DFT results

SG4 run on NbPt in Pmma, +3.6% shear strain between [010] and [001] finished: density of states within about 0.2 eV of the Fermi energy = 0.845 states/eV per atom, average vF = 4.030 10⁵ m/s, strain energy = 5.230 meV atom⁻¹, shear stress component = 2.908 GPa
DFT-r2SCAN run on Ag1 P2 Sr2 Zn1 in P-6m2, No. 187 finished: mass per unit volume = 4.923 g/cm³, mean nearest-neighbour distance = 2.719 Å, cell parameter a = 4.256 Å, length of lattice vector c = 8.827 Å, average distance from the Zn site to its 3 nearest neighbors = 2.457 Å
rev-vdW-DF2 run on YC in R-3m, on the lattice of YB finished: density of states within about 0.2 eV of the Fermi energy = 0.510 states/eV per atom, average vF = 4.373 10⁵ m/s
SCAN+rVV10 run on Al3 As7 B2 Ga2 in R3m, No. 160 (remark: doubtful: it includes the strain energy of another functional's geometry) finished: ΔEf = -0.19 eV/atom
DFT (LDA) run on Al2 As1 B1 P2 in I-4m2, No. 119 finished: harmonic mean of the directional hole effective masses = 0.288 m_0
PET-OMat-S (machine-learned potential) run on HfNiAs in P63/mmc finished: stiffness matrix element C44 = 81.12 GPa, ν (Hill average) = 0.306, longitudinal wave speed cL in a polycrystal = 4.834 km/s, polycrystalline transverse sound velocity = 2.554 km/s, θD from the mean sound velocity = 338.4 K
DFT-r2SCAN run on ZrCoSi2 in R-3m finished: (ρλ)_ab = 9.595 10⁻¹⁶ Ω m², ρ0 × λ (∥ c) = 17.17 10⁻¹⁶ Ω m²
r2SCAN+SOC run on In2AlGaS4 in I-42m finished: density of states within about 0.2 eV of the Fermi energy = 0.038 states/eV per atom
DD-PBE0 run on Ca1 La1 O6 Sr1 Ta1 in Cm, No. 8 finished: computed lowest direct bandgap = 6.041 eV
DFT-HSE06 run on Mg1 Pb2 Se4 Sn1 in C2/m, No. 12 finished: computed electronic band gap = 0.74 eV
rVV10 run on C1 N3 Nb4 in Pm, No. 6 finished: computed electronic band gap = 0.00 eV
DFT-HSE06 run on Ag1 Ba1 Li2 Zn1 in I4mm, No. 107 finished: computed electronic band gap = 0.00 eV